Computed values

[r2SCAN] Mg3AgIn2 [P4/mmm]: Ag 4d PDOS per atom integrated over occupied states = 9.9, E_F-referenced center of mass of the occupied Ag 4d partial DOS = -5.56 eV, In 5s PDOS per atom integrated over occupied states = 1.5, E_F-referenced center of mass of the occupied In 5s partial DOS = -5.43 eV, In 5p PDOS per atom integrated over occupied states = 2.8, E_F-referenced center of mass of the occupied In 5p partial DOS = -3.02 eV
[r²SCAN+rVV10] Rb3UNp3S8 [R-3m]: Rb 4p PDOS per atom integrated over occupied states = 6.0, VBM-referenced center of mass of the occupied Rb 4p partial DOS = -11.88 eV, U 6d PDOS per atom integrated over occupied states = 2.3, U 5f PDOS per atom integrated over occupied states = 2.9, VBM-referenced center of mass of the occupied U 5f partial DOS = -0.98 eV, Np 6d PDOS per atom integrated over occupied states = 1.9
[r²SCAN+U] CeNiNpO6 [P-31c]: Np 6d PDOS per atom integrated over occupied states = 1.6, VBM-referenced center of mass of the occupied Np 6d partial DOS = -3.67 eV, Np 5f PDOS per atom integrated over occupied states = 3.5, VBM-referenced center of mass of the occupied Np 5f partial DOS = -1.56 eV, O 2p PDOS per atom integrated over occupied states = 4.6, VBM-referenced center of mass of the occupied O 2p partial DOS = -2.37 eV
[r2SCAN] ScPdAs [P6_3mc]: Sc 3d PDOS per atom integrated over occupied states = 1.8, E_F-referenced center of mass of the occupied Sc 3d partial DOS = -3.14 eV, Pd 4d PDOS per atom integrated over occupied states = 9.2, E_F-referenced center of mass of the occupied Pd 4d partial DOS = -4.13 eV, As 4s PDOS per atom integrated over occupied states = 1.6, E_F-referenced center of mass of the occupied As 4s partial DOS = -12.40 eV
[r²SCAN+rVV10] C14H16O4Se [C2/c]: C 2p PDOS per atom integrated over occupied states = 2.8, VBM-referenced center of mass of the occupied C 2p partial DOS = -4.13 eV, H 1s PDOS per atom integrated over occupied states = 0.7, VBM-referenced center of mass of the occupied H 1s partial DOS = -4.19 eV, O 2p PDOS per atom integrated over occupied states = 4.6, VBM-referenced center of mass of the occupied O 2p partial DOS = -2.93 eV
[r²SCAN+rVV10] Rb2GeTeSeS [C2/m]: Rb 4p PDOS per atom integrated over occupied states = 6.0, VBM-referenced center of mass of the occupied Rb 4p partial DOS = -10.64 eV, Ge 4s PDOS per atom integrated over occupied states = 1.3, VBM-referenced center of mass of the occupied Ge 4s partial DOS = -9.45 eV, Ge 4p PDOS per atom integrated over occupied states = 2.3, Te 5s PDOS per atom integrated over occupied states = 1.8
[r2SCAN] Ta2Fe5SiB2 [P4/mbm]: Ta 5d PDOS per atom integrated over occupied states = 3.9, E_F-referenced center of mass of the occupied Ta 5d partial DOS = -3.37 eV, Fe 3d PDOS per atom integrated over occupied states = 7.0, E_F-referenced center of mass of the occupied Fe 3d partial DOS = -2.18 eV, Si 3p PDOS per atom integrated over occupied states = 2.9, E_F-referenced center of mass of the occupied Si 3p partial DOS = -4.61 eV
[r2SCAN] CsBC3BrF9 [P2_13]: Cs 5p PDOS per atom integrated over occupied states = 6.0, VBM-referenced center of mass of the occupied Cs 5p partial DOS = -5.70 eV, B 2p PDOS per atom integrated over occupied states = 2.1, VBM-referenced center of mass of the occupied B 2p partial DOS = -3.21 eV, C 2p PDOS per atom integrated over occupied states = 1.6, VBM-referenced center of mass of the occupied C 2p partial DOS = -6.97 eV